Calculated properties

crystal & symmetry & case & theory & remark & result \\
\hline
Co2CuO4 & I41/amd & - & DFT-r2SCAN & - & compression modulus 217 GPa \\
In6B & Cm & - & DFT-r2SCAN & - & density of states at the Fermi level 0.18 per eV per atom \\
MgGeO3 & R3c & - & DFT-r2SCAN & - & high-frequency dielectric constant ε∞ (r2SCAN) 3.72 \\
RbPO3 & P1 & - & an optimally tuned hybrid with spin-orbit coupling & - & calculated VBM–CBM gap 9.2 eV \\
RuMn & Pm-3m & - & DFT-r2SCAN & - & maximum local magnetic moment 3.41 μB; spontaneous magnetization 1.37 T; Fermi-level spin polarization magnitude 62 %; E(lowest non-FM order) − E(FM) 28 meV per magnetic atom \\
Cu2Y2O5 & Pnma & - & r2SCAN+U & - & net magnetic moment per magnetic atom with unconstrained spin directions 0.00 μB \\
Cu2AgP2 & R-3m & - & r2SCAN+rVV10 & - & calculated VBM–CBM gap 0.0 eV \\
FeBeSi2 & Fm-3m & - & DFT-r2SCAN & - & formation energy per atom 0.2 eV per atom \\
AgCO2F2(100) slab & P21/c & - & DFT-r2SCAN & - & surface formation energy 0.1 J m-2 \\
InReO4 & I41md & - & a test of r2SCAN's magnetic order (no splitting calculated) & not an altermagnet & HSE06 mean altermagnetic band splitting 0.000 eV \\
B2 MnV & - & - & DFT-r2SCAN & - & magnetic moment per atom 0.1 μB per atom \\
MoVS4F & P1 & - & r2SCAN+rVV10 & - & density ρ 3.86 g cm⁻³; formation energy ΔEcp relative to the most competing phases 61 meV/atom; E_coh 4.75 eV per atom; density of states at the Fermi level 0.10 per eV per atom \\
HfS2 & P63mc & - & r2SCAN+rVV10 & - & V/N 23 A^3/atom \\
SrFe4V2O12 & R3m & - & r2SCAN+U & - & maximum local magnetic moment 3.85 μB; spontaneous magnetization 0.00 T; E(lowest non-FM order) − E(FM) -187 meV per magnetic atom \\
GaZrO4 & P1 & - & DFT-r2SCAN & - & formation energy per atom -2.6 eV per atom \\
AlMnSi2 & Cmmm & - & DFT-r2SCAN & - & V/N 15 A^3/atom \\
SbBS3 & P213 & no spin & r2SCAN+rVV10 & - & calculated VBM–CBM gap 2.3 eV \\
TiMg3O5 & Cmcm & - & DFT-r2SCAN & - & density ρ 3.59 g cm⁻³; formation energy ΔEcp relative to the most competing phases 23 meV/atom; E_coh 5.77 eV per atom \\
FeTiAs & Pnma & - & DFT-r2SCAN & - & density ρ 7.00 g cm⁻³; formation energy ΔEcp relative to the most competing phases 38 meV/atom; E_coh 4.74 eV per atom; density of states at the Fermi level 0.50 per eV per atom \\
Cu5Co3 & Pmmm & bands: pbesol & PBEsol+Gutzwiller & - & ratio of the Gutzwiller effective mass to the band mass 1.28; Sommerfeld coefficient γ per formula unit in the Gutzwiller approximation 38.5 mJ/(mol K²); Gutzwiller rms local moment √⟨m_z²⟩ at the most magnetic site 1.52 μB \\
GaAgTeS & Cc & - & r2SCAN+rVV10 & - & compression modulus 58 GPa \\
Ga3ScO6 & Pna21 & - & DFT-r2SCAN & - & density ρ 5.41 g cm⁻³; formation energy ΔEcp relative to the most competing phases 23 meV/atom; E_coh 5.47 eV per atom \\
IrAu2Pt2O5 & P42/mmc & - & DFT-r2SCAN & - & density ρ 13.10 g cm⁻³; formation energy ΔEcp relative to the most competing phases 392 meV/atom; E_coh 4.14 eV per atom; density of states at the Fermi level 0.46 per eV per atom \\
CaBeC2O6 & Pc & - & G₀W₀@r2SCAN, before the exciton & - & calculated fundamental gap from G0W0 without electron–hole interaction 8.92 eV \\